* gas-phase dissociative electron attachment e⁻ + nBu → 1-C4H8 + H⁻, parent molecule: butyl radical: B2GP-PLYP-D3(BJ)//ωB97X-D3(BJ) (remark: not checked against measurements) thermodynamic threshold (T = 0 K) 0.87 eV
* amorphous Al2O3 surface bearing 7.2 OH groups per nm², reaction AsH3 → AsH2* + H* (with the H going to the surface's O), surface cell area 1.11 nm², p = 10 Pa: transition-state theory on r2SCAN+rVV10 (remark: this method missed its lab check on sticking probabilities; a lower path may exist; one patch of a glass that a learned potential made; the product can fall back, so it assumes a further step that takes 1 s; the slab has a lower form) log10 of the net rate per site in s⁻¹ at 150 °C, ignoring competing reactions -12.9, log10 of the net rate per site in s⁻¹ at 250 °C, ignoring competing reactions -12.5, log10 of the net rate per site in s⁻¹ at 350 °C, ignoring competing reactions -12.3, log10 of the net rate per site in s⁻¹ at 450 °C, ignoring competing reactions -12.1
* amorphous SiO2 surface bearing 4.1 OH groups per nm², full inhibitor layer of (3-aminopropyl)triethoxysilane (bound by APTES + H* → SiC7H18NO2* + C2H6O), in-plane cell area 1.45 nm², areal density of 1.4 molecules/nm²: HSE06-D3(BJ)//r2SCAN+rVV10 (remark: r2SCAN+rVV10 missed its lab check on layers' densities and losses; one patch of a glass that a learned potential made; the slab has a lower form) average reaction energy per molecule -1.44 eV, reaction energy for returning the most weakly bound molecule to the layer -1.40 eV
* N in place of O at the 180° domain wall on (010) in polar orthorhombic (Pca21) Hf0.5Zr0.5O2, with the tetragonal pattern reversed and the polar layers in register, which is locally Pbca, cations ordered in planes that alternate along c, at +1% biaxial strain across the polar axis, charge -1, defect at (0.25, 0.75, 0.25) of the non-polar parent's cell, 3-fold O site, one defect per 53 Å² of wall: PBEsol on r2SCAN+rVV10 geometries (remark: not checked against measurements; uncorrected for its images' field, which can attract the wall) defect–domain-wall binding energy (positive = attractive) 0.056 eV, unsigned energy difference of the defect between the two domains 0.000 eV
* H_i in a-In-Ga-O (In:Ga = 2:1), 32 electron-trapping sites sampled, Fermi level at the CBM: DD-PBE0 (remark: a learned potential made the glass) sites stable in the +1 charge state, as a share of all sites 100 %
* gaseous OsF2, name: osmium difluoride: ωB97M-V//ωB97X-D3(BJ) ground-state spin multiplicity (2S + 1) 5
* gas-phase formation of MoO2(NH2NH)Br and HBr from MoO2Br2 and N2H4 by protonolysis: PBE0-D3(BJ)//ωB97X-D3(BJ) (remark: the same calculation in ωB97M-V missed its lab check on transition metals' reaction enthalpies) heat of reaction ΔH at 298 K 19.2 kJ mol⁻¹
* ZnInGaO4 (space group R3m, no. 160), Cr_In, ordered supercell, charge state 0, 3 unpaired spins, 1E+20 defects/cc, isotropic average: HSE06 (partly with r2SCAN force constants) + T-matrix and Boltzmann transport (remark: the same calculation in r2SCAN missed its lab check; leaves out scattering by the defect's spin or reorientation; the real, disordered material conducts heat much less well) phonon heat conductivity at a temperature of 200 K 40.7 W/(m·K), phonon heat conductivity at a temperature of 400 K 17.0 W/(m·K), phonon heat conductivity at a temperature of 600 K 10.7 W/(m·K)
* aqueous cleavage of the Si-C bond of Si(OH)3-C≡CH (a cluster model of a low-k film, as made or after a plasma) by acid hydrolysis with H3O⁺, with 3 extra explicit water molecules and 1 M etchant, via an associative route: ωB97M-V/C-PCM//B3LYP-D4 (remark: this method missed its lab check; probably too high, as the hydronium must stay beside the bond) G(reactant complex) − G(separated reactants) at 25 °C 30.4 kJ mol⁻¹, G(TS1) − G(separated reactants) for Si–O formation at 25 °C 86.7 kJ mol⁻¹, free energy of the adduct intermediate relative to the isolated reactants at 25 °C 87.0 kJ mol⁻¹, ΔG(TS2) vs. separated reactants (Si–C scission, 3 H transfers, 25 °C) 155.5 kJ mol⁻¹, relative Gibbs energy of the post-reaction complex (25 °C, separated reactants as zero) -19.0 kJ mol⁻¹
* zinc blende GaP, W_Ga, N↑ − N↓ equivalent to 1 μB at q = 0 and 0 μB at q = -1: DFT-r2SCAN (remark: such barriers missed their lab check, and real ones can be far lower) E_b,n (classical, CC diagram, q = 0 before capture) 1.06 eV, E_b (Marcus), electron capture, q = 0 1.04 eV
* gas-phase ligand exchange Rh(acac)(cod) + BH3 → RhH(cod) + BH2OC(CH3)(CHC(CH3)(O)), acac: acetylacetonate, cod: 1,5-cyclooctadiene: r2SCAN-D4//ωB97X-D3(BJ) (remark: not checked against measurements; a lower saddle may exist) enthalpy change at 298 K from the separated reactants to the singlet activated complex of step 2 of 2 -3.6 kJ mol⁻¹
* slab model of the orthorhombic Pca21 ZrO2 (010) surface (free-standing, 6 cation layers), polarization along c, fluorine substituted for oxygen 2:1 on both surfaces, 2 O replaced per surface per 27 Å² cell: HSE06 on r2SCAN+rVV10 geometries (remark: not checked against measurements; it may have no barrier to the lower form; only metastable) γ_surf (mean of both faces, relative to the crystal and free HF and H2O at 0 K) -1.00 J/m^2, E_form referenced to monoclinic P21/c bulk and free molecular HF and H2O at 0 K -216.2 meV per cation, oxygen-to-fluorine substitution energy of the bare film per O replaced by 2 F (reactant HF, byproduct H2O, negative if favorable) -2.297 eV, abs. face-to-face vacuum-level offset 1.96 eV, IP − IP_bare (each from the bulk valence band edge and averaged over both faces) 1.28 eV
* Ru segregated at the fcc Cu Σ5 (310)[001] symmetric tilt GB, on Cu sites, solute coverage 2.47 atoms/nm²: DFT (LDA) (remark: the functionals differ on the solute's moment) m_Ru, magnetic moment of the Ru solute 0.00 Bohr magnetons
* extra La atom in OSG (SiCOH) with a methyl group on every Si, Fermi level in the centre of the gap: r2SCAN+rVV10 on r2SCAN geometries (remark: not checked against measurements; the glass is a bond-switching model; a higher charge may be more stable) energetically favoured charge state 1 e
* pair of neutral O and Re atoms in vacuum, lowest-energy electronic solution found, head-on encounter, energy as E_CM: scalar-relativistic CCSD(T) (remark: not checked against measurements) minimum approach distance at an energy of 300 eV 0.677 Å, minimum approach distance at an energy of 1000 eV 0.4797 Å, minimum approach distance at an energy of 3000 eV 0.3264 Å
* substitutional Ge on the W site in amorphous W2N, avg. over sites: PBEsol on r2SCAN geometries (remark: not checked against measurements; a learned potential made the glass) energy of substitution with Ge and W chemical potentials taken from the bulk elements -0.07 eV
* amorphous In-Zn oxide (In:Zn = 1:1), O atom (bonded to 1 In and 3 Zn; 3.23 Å from the defect) at an O vacancy holding one H (charge -1; as H on metal; the missing O was bonded to 3 In and 1 Zn; nearest metals In at 1.7 Å, In at 2.3 Å, In at 2.5 Å, In at 2.5 Å and Zn at 3.5 Å): DFT-r2SCAN (remark: not checked against measurements; a learned potential made the glass; it may ionize in a larger cell; metals trap two of the electrons, and in HSE06 such forms are almost never as stable as charge +1; without the cell's charged background, about 0.2 eV higher per unit of positive charge; with the core hole its sign may differ) initial-state chemical shift of the O 1s binding energy from its mean in the defect-free film -0.23 eV, initial-state O 1s core-level binding energy shift relative to the same atom in the defect-free structure 0.10 eV
* an isolated pair of neutral Tc and Hg atoms, lowest electronic state found, spin-unrestricted: scalar-relativistic LDA (remark: unlike r2SCAN's) twice the total spin projection (2S_z) at 0.8 Å 1, twice the total spin projection (2S_z) at 2 Å 3
* reaction Ru(EtCp)(dmpd)* → Ru(EtCp)* + dmpd* on Ru(10-15), dmpd: 2,4-dimethylpentadienyl: harmonic transition-state theory on rev-vdW-DF2 (remark: this method missed its lab check on barriers; the barrier may be far too high, as the path may not begin at the reactant's lowest pose) log10 k_f(200 °C) in s⁻¹ 6.7, log10 k_f(300 °C) in s⁻¹ 7.7, log10 k_f(400 °C) in s⁻¹ 8.5, log10 of the reverse reaction rate per site in s⁻¹ at unit coverages and 300 °C -13.6, log10 of the reactive sticking probability at 300 °C 0.0
* HCOOH(ads) → CHOH(ads) + O(ads) on the Mo(321) surface: harmonic transition-state theory on r2SCAN+rVV10//rev-vdW-DF2 (remark: the same calculation in rev-vdW-DF2 missed its lab check on barriers) log10 k_f(200 °C) in s⁻¹ 8.4, log10 k_f(300 °C) in s⁻¹ 9.1, log10 k_f(400 °C) in s⁻¹ 9.7, log10 of the reverse reaction rate per site in s⁻¹ at unit coverages and 300 °C -1.0, log10 of the reactive sticking probability at 300 °C 0.0
* Al(Me-amd)Cl adsorbed on Al/Co-terminated CoAl(110), Me-amd: N,N'-dimethylacetamidinate: rev-vdW-DF2 minimum adsorbate–surface Al–Co distance 2.29 Å, shortest Al(adsorbate)–Al(surface) bond length 3.06 Å, minimum adsorbate–surface Cl–Co distance 2.43 Å, length of the Al–N bond in the adsorbed state 1.93 Å, maximum C-N bond length within the adsorbate 1.45 Å, length of the Al–C bond in the adsorbed state 2.34 Å
* NH2/NH-terminated β-Si3N4(0001) (6.0 NH2 nm⁻², 6.0 NH nm⁻²), cell's unreacted N-H bonds (11, held in place) around the step N-MoF5* + N2H4 → N-MoF4(NHNH2)* + HF (earlier: MoF6 binds at N-H and loses F as HF; one surface proton had also moved), in-plane cell area of 1.5 nm²: PBEsol Born charges (remark: not checked against measurements; rough, from few k-points) total IR absorption intensity of these bonds' stretches in the step's initial state (E-field along the surface normal) 124 km/mol
* (103)[010] symmetric tilt GB of C11b WSi2 with an interstitial O solute, 1.00 nm² per solute atom: RPBE (remark: not checked against measurements) free-surface minus interface segregation energy per solute atom (Rice-Wang, negative = embrittling), with the most stable site on either fracture surface -3.32 eV
* electron-impact ion-pair formation of Fe⁺ and H⁻ from gas-phase FeH: B2GP-PLYP-D3(BJ)//ωB97X-D3(BJ) (remark: not checked against measurements; spin-contaminated; a ground state's spin is unsure) thermodynamic threshold (T = 0 K) 8.80 eV